| compound | symmetry | case | theory | remark | result |
|---|---|---|---|---|---|
| monoclinic HfPt$_{4}$In | No. 11 | $\mathrm{Ir_{Pt}}$ defect (next to 3 Hf, 1 In and 8 Pt), 1 of 16 replaced | DFT (r2SCAN) | - | DOS near E$_{F}$ (about ±0.4 eV) 0.421 states/eV per atom |
| tetragonal Ca$_{2}$Au$_{3}$InAl$_{4}$ | No. 115 | $\mathrm{In_{i}}^{0}$ defect, 30-atom simulation cell | DFT (PBEsol) | - | DOS near E$_{F}$ (about ±0.4 eV) 0.371 states/eV per atom |
| rhombohedral Zr$_{4}$NbNi$_{5}$Sn$_{5}$ | No. 160 | $\mathrm{Al_{Sn}}$ defect (site 5 of 5), 1 of 15 replaced | hybrid DFT (HSE06) | - | DOS near E$_{F}$ (about ±0.4 eV) 0.171 states/eV per atom |
| Ta3AlC2 | P63/mmc | - | HSE03 | - | DOS near E$_{F}$ (about ±0.4 eV) 0.141 states/eV per atom |
| tetragonal CaLa$_{2}$CSn | No. 123 | - | DFT (LDA) | - | DOS near E$_{F}$ (about ±0.4 eV) 0.363 states/eV per atom |
| triclinic TaV$_{2}$Ir$_{3}$Rh$_{3}$Co$_{3}$ | No. 2 | - | hybrid DFT (HSE06) | - | DOS near E$_{F}$ (about ±0.4 eV) 0.368 states/eV per atom; E$_{mix}$ (ref. VIrRhCo and TaIrRhCo, both Pmmm) 15.94 meV/atom |
| rhombohedral CoCu$_{2}$Al$_{2}$ | No. 160 | - | DFT (r2SCAN) | - | DOS near E$_{F}$ (about ±0.4 eV) 0.450 states/eV per atom; spin polarization ratio near the Fermi energy -29.69 %; largest local magnetic moment (spin contribution) 1.611 μ_B |
| tetragonal Hf$_{2}$Ga$_{2}$Al | No. 127 | - | DFT (PBEsol) | - | DOS near E$_{F}$ (about ±0.4 eV) 0.443 states/eV per atom |
| orthorhombic ZrMo$_{2}$VS$_{8}$ | No. 44 | $\mathrm{In_{Mo}}$ defect, 1 of 4 replaced | rVV10 | - | DOS near E$_{F}$ (about ±0.4 eV) 0.551 states/eV per atom; spin polarization ratio near the Fermi energy 22.94 %; M$_{tot}$ per cell 2.274 μ_B; largest local magnetic moment (spin contribution) 0.942 μ_B |
| Au2AgSn | P4/mmm | Pd substituting for Ag, 1 in 8 | HSEsol | - | DOS near E$_{F}$ (about ±0.4 eV) 0.249 states/eV per atom |
| trigonal Ag$_{3}$In$_{4}$Sn | No. 156 | $\mathrm{Cd_{In}}$ defect (next to 3 Ag and 9 In), 1 of 16 replaced | DFT (LDA) | doubtful | DOS near E$_{F}$ (about ±0.4 eV) 0.367 states/eV per atom |
| Y2PdGa | Fm-3m | - | HISS | - | DOS near E$_{F}$ (about ±0.4 eV) 0.447 states/eV per atom |
| monoclinic Hf$_{6}$TiC$_{5}$N$_{2}$ | No. 8 | $\mathrm{V_{Hf}}^{0}$ defect (site 1 of 6), 42-atom simulation cell | hybrid DFT (HSE06) | doubtful: the average over energy may be far from the value at the Fermi level itself, and can even change the other way | DOS near E$_{F}$ (about ±0.4 eV) 0.086 states/eV per atom |
| monoclinic CaZnAl | No. 12 | $\mathrm{Zn_{Al}}^{0}$ defect, 36-atom simulation cell | DFT (r2SCAN) | - | DOS near E$_{F}$ (about ±0.4 eV) 0.428 states/eV per atom |
| rhombohedral Sc$_{2}$GeS | No. 166 | $\mathrm{Cl_{S}}$ defect, 1 of 7 replaced | hybrid DFT (HSE06) | - | DOS near E$_{F}$ (about ±0.4 eV) 0.156 states/eV per atom |
| NiAs-type TiS | - | - | GFN1-xTB (tight binding) | - | DOS near E$_{F}$ (about ±0.4 eV) 3.248 states/eV per atom |
| PtSeTe | P-3m1 | Bi substituting for Te, 12.5% Bi | rev-vdW-DF2 | - | DOS near E$_{F}$ (about ±0.4 eV) 0.343 states/eV per atom |
| tetragonal Rh$_{2}$CoAl$_{4}$ | No. 123 | $\mathrm{V_{Al}}^{0}$ defect, 28-atom simulation cell | MS0 | - | DOS near E$_{F}$ (about ±0.4 eV) 0.326 states/eV per atom |
| orthorhombic CuAl$_{2}$O$_{4}$ | No. 70 | $\mathrm{Ge_{Cu}}$ defect, 1 of 4 replaced | optB88-vdW | - | DOS near E$_{F}$ (about ±0.4 eV) 0.405 states/eV per atom; spin polarization ratio near the Fermi energy -43.66 %; M$_{tot}$ per cell 1 μ_B; largest local magnetic moment (spin contribution) 0.295 μ_B |
| tetragonal La$_{2}$Pt$_{4}$Ga$_{3}$Al | No. 115 | $\mathrm{V_{Pt}}^{0}$ defect (site 2 of 3), 30-atom simulation cell | DFT (r2SCAN) | - | DOS near E$_{F}$ (about ±0.4 eV) 0.597 states/eV per atom |
| Ti3Cu4Al | Pmm2 | Zn substituting for Al, 1 in 4 | DFT (r2SCAN) | - | DOS near E$_{F}$ (about ±0.4 eV) 0.664 states/eV per atom |
| monoclinic TiAlTa$_{2}$C$_{4}$ | No. 10 | $\mathrm{V_{Ta}}^{0}$ defect (site 2 of 2), 32-atom simulation cell | DFT (LDA) | - | DOS near E$_{F}$ (about ±0.4 eV) 0.249 states/eV per atom |
| WAl5 | P6322 | Fe substituting for W, 1 in 6 | WC | - | DOS near E$_{F}$ (about ±0.4 eV) 0.245 states/eV per atom |
| triclinic RbO$_{8}$ | No. 2 | $\mathrm{Ba_{Rb}}$ defect, Ba doping level: 16.7% | rVV10 | - | DOS near E$_{F}$ (about ±0.4 eV) 0.388 states/eV per atom |